Q: What does GGA-PBEsol give for W [Fm-3m]?
A: The crystal density is 19.07 g/cm^3, the mean nearest-neighbour distance is 2.829 Å, the a-axis length is 4.001 Å and the average W-site bond length (12 nearest neighbors) is 2.829 Å.
Experimentally, W (cubic, Im-3m) has a density of 19.3 g/cm³. Experimentally, W (γ (fcc, A1), Fm-3m) has a = 4.13 Å (film, 298 K).

Q: What does GGA-PBE give for P2MoO8 [Pnnm]?
A: The crystal density is 3.095 g/cm^3, the mean nearest-neighbour distance is 1.572 Å, the a-axis length is 7.232 Å, the b is 8.144 Å, the c-axis length is 5.209 Å and the average Mo-site bond length (6 nearest neighbors) is 1.920 Å.

Task: estimate the GGA-PBEsol result for In2GaN2As [P3m1].
Answer: crystal density 6.368 g/cm^3, mean nearest-neighbour distance 2.149 Å, a-axis length 3.582 Å, c-axis length 9.442 Å and average N-site bond length (4 nearest neighbors) 2.126 Å

Q: What does GGA-PBEsol give for SnInCu2 [P4/mmm]?
A: The crystal density is 8.554 g/cm^3, the mean nearest-neighbour distance is 2.839 Å, the a-axis length is 4.477 Å, the c-axis length is 3.493 Å and the average Cu-site bond length (12 nearest neighbors) is 2.948 Å.

Task: estimate the DFT-LDA result for ScGaLa2O6 [P4/mmm].
Answer: crystal density 6.749 g/cm^3, mean nearest-neighbour distance 2.090 Å, a-axis length 3.937 Å, c-axis length 7.754 Å and average Sc-site bond length (6 nearest neighbors) 1.983 Å

Task: estimate the GGA-PBEsol result for CdAg2Au [Fm-3m].
Answer: crystal density 12.51 g/cm^3, mean nearest-neighbour distance 2.829 Å, a-axis length 6.533 Å and average Au-site bond length (8 nearest neighbors) 2.829 Å

Task: estimate the GGA-PBE result for Ti2YLaO6 [P-3m1].
Answer: crystal density 5.097 g/cm^3, mean nearest-neighbour distance 2.057 Å, a-axis length 3.637 Å, c-axis length 11.93 Å and average Ti-site bond length (5 nearest neighbors) 2.041 Å

Task: estimate the GGA-PBEsol result for AlMo [Cmmm].
Answer: crystal density 6.837 g/cm^3, mean nearest-neighbour distance 2.679 Å, a-axis length 3.279 Å, b 4.299 Å, c-axis length 4.237 Å and average Al-site bond length (14 nearest neighbors) 2.868 Å

Q: What does GGA-PBEsol give for In2AlGaSe6 [P1]?
A: The crystal density is 4.947 g/cm^3, the mean nearest-neighbour distance is 2.418 Å, the a-axis length is 6.918 Å, the b is 6.924 Å, the c-axis length is 7.523 Å and the d_avg (Se site to first-shell neighbours) is 2.516 Å.

Task: estimate the GGA-PBEsol result for Cu2AgCo [R-3m].
Answer: crystal density 9.686 g/cm^3, mean nearest-neighbour distance 2.520 Å, a-axis length 2.619 Å, c-axis length 25.45 Å and average Co-site bond length (12 nearest neighbors) 2.553 Å

Task: estimate the GGA-PBE result for GaAg6Sb [P-6m2].
Answer: crystal density 9.260 g/cm^3, mean nearest-neighbour distance 2.947 Å, a-axis length 5.993 Å, c-axis length 4.835 Å and average Ag-site bond length (12 nearest neighbors) 2.984 Å

Task: estimate the GGA-PBEsol result for AlCuAgRh [F-43m].
Answer: crystal density 8.921 g/cm^3, mean nearest-neighbour distance 2.631 Å, a-axis length 6.076 Å and average Rh-site bond length (8 nearest neighbors) 2.631 Å

Q: What does GGA-PBE give for galena (PbS) (biaxially strained by -0.5% in the (001) plane)?
A: The crystal density is 7.388 g/cm^3, the mean nearest-neighbour distance is 2.989 Å, the minimum distance from S to its nearest neighbors is 2.989 Å, the maximum distance from S to its first-shell neighbors is 3.009 Å and the strain along the (001) plane normal is 0.150 %.
In experiments on unstrained PbS (cubic, Fm-3m), the density is 7.5 g/cm³.

Q: What does GGA-PBE give for HgNiLaSi [Cmmm]?
A: The crystal density is 8.487 g/cm^3, the mean nearest-neighbour distance is 2.595 Å, the a-axis length is 4.247 Å, the b is 17.82 Å, the c-axis length is 4.407 Å and the average Hg-site bond length (4 nearest neighbors) is 2.672 Å.

Task: estimate the PBE+D3(BJ) result for AlBAs2 [P-3m1].
Answer: crystal density 4.458 g/cm^3, mean nearest-neighbour distance 2.173 Å, a-axis length 3.410 Å and average As-site bond length (3 nearest neighbors) 2.260 Å

Q: What does rVV10 give for SnWS4 [P-6m2]?
A: The crystal density is 5.742 g/cm^3, the mean nearest-neighbour distance is 2.538 Å, the a-axis length is 3.427 Å, the c-axis length is 12.25 Å and the average W-site bond length (6 nearest neighbors) is 2.493 Å.

Q: What does PBE+D3(BJ) give for WTaS3Se [P3m1]?
A: The crystal density is 7.992 g/cm^3, the mean nearest-neighbour distance is 2.458 Å, the a-axis length is 3.255 Å, the c-axis length is 12.22 Å and the average Ta-site bond length (6 nearest neighbors) is 2.509 Å.

Q: What does GGA-PBEsol give for Al4Ni2CoRu [Pmmm]?
A: The crystal density is 6.657 g/cm^3, the mean nearest-neighbour distance is 2.490 Å, the a-axis length is 2.947 Å, the b is 5.644 Å, the c-axis length is 5.779 Å and the average Ru-site bond length (8 nearest neighbors) is 2.515 Å.

Task: estimate the GGA-PBE result for HfNi5 [F-43m] (+1.5% uniaxial strain along [110]).
Answer: crystal density 10.47 g/cm^3, mean nearest-neighbour distance 2.479 Å, minimum distance from Ni to its nearest neighbors 2.341 Å, maximum distance from Ni to its first-shell neighbors 2.914 Å and mean lateral strain ε_lat -0.428 %

Q: What does GGA-PBE give for PdCo [P4/mmm] (ferromagnetic (100) planes stacked antiferromagnetically)?
A: The crystal density is 10.26 g/cm^3 and the mean nearest-neighbour distance is 2.648 Å.

Q: What does r²SCAN give for Al3P2As [Imm2]?
A: The crystal density is 2.838 g/cm^3, the mean nearest-neighbour distance is 2.382 Å, the a-axis length is 3.917 Å, the b is 11.75 Å, the c-axis length is 5.538 Å and the average Al-site bond length (4 nearest neighbors) is 2.399 Å.

Q: What does GGA-PBE give for CdLi2SiSe4 [I-4]?
A: The crystal density is 3.913 g/cm^3, the mean nearest-neighbour distance is 2.422 Å, the a-axis length is 5.965 Å, the c-axis length is 11.22 Å and the average Se-site bond length (4 nearest neighbors) is 2.540 Å.

Task: estimate the GGA-PBEsol result for Al3GaAs3Sb [Imm2].
Answer: crystal density 4.225 g/cm^3, mean nearest-neighbour distance 2.487 Å, a-axis length 8.202 Å, b 8.211 Å and c-axis length 11.61 Å

Q: What does GGA-PBE give for Sc2YN3 [P21/m]?
A: The crystal density is 4.845 g/cm^3, the mean nearest-neighbour distance is 2.270 Å, the a-axis length is 5.712 Å, the b is 3.290 Å, the c-axis length is 8.054 Å and the lattice angle β of the conventional cell is 90.00 degrees.

Task: estimate the GGA-PBEsol result for GaLiO2 [P41212].
Answer: crystal density 4.027 g/cm^3, mean nearest-neighbour distance 1.862 Å, a-axis length 5.300 Å, c-axis length 6.379 Å and average Ga-site bond length (4 nearest neighbors) 1.852 Å
Measurements on GaLiO2 (orthorhombic, Pna21) find a density of 4.17 g/cm³ (single crystal).

Task: estimate the GGA-PBEsol result for La2FeAlO6 [Fm-3m] (remark: doubtful).
Answer: crystal density 6.748 g/cm^3, a-axis length 7.660 Å and average Fe-site bond length (6 nearest neighbors) 1.963 Å

Q: What does GGA-PBE give for WMoAl4 [F222]?
A: The crystal density is 6.949 g/cm^3, the mean nearest-neighbour distance is 2.652 Å, the a-axis length is 4.954 Å, the b is 8.343 Å, the c-axis length is 8.967 Å and the average W-site bond length (10 nearest neighbors) is 2.753 Å.

Q: What does GGA-PBEsol give for ZnAgMgSb [F-43m]?
A: The crystal density is 6.699 g/cm^3, the mean nearest-neighbour distance is 2.951 Å, the a-axis length is 6.816 Å and the average Sb-site bond length (8 nearest neighbors) is 2.951 Å.

Q: What does GGA-PBE give for Sn7C [P-43m] (biaxially strained by -3% in the (001) plane)?
A: The crystal density is 5.801 g/cm^3, the mean nearest-neighbour distance is 2.512 Å, the minimum distance from C to its nearest neighbors is 2.306 Å, the maximum distance from C to its first-shell neighbors is 2.306 Å and the strain along the (001) plane normal is 4.067 %.

Q: What does GGA-PBEsol give for Sn4Ru6GdLa [P6/mmm]?
A: The crystal density is 9.844 g/cm^3, the mean nearest-neighbour distance is 2.748 Å, the a-axis length is 5.695 Å, the c-axis length is 8.272 Å and the average Gd-site bond length (18 nearest neighbors) is 3.440 Å.

Task: estimate the r²SCAN result for AgAu2Sb [Amm2].
Answer: crystal density 13.10 g/cm^3, mean nearest-neighbour distance 2.830 Å, a-axis length 4.672 Å, b 6.898 Å, c-axis length 9.810 Å and average Sb-site bond length (12 nearest neighbors) 3.107 Å

Task: estimate the GGA-PBEsol result for C2SiN4 [Pm].
Answer: crystal density 3.447 g/cm^3, mean nearest-neighbour distance 1.502 Å, a-axis length 6.670 Å, b 2.590 Å, c-axis length 6.740 Å and lattice angle β of the conventional cell 116.5 degrees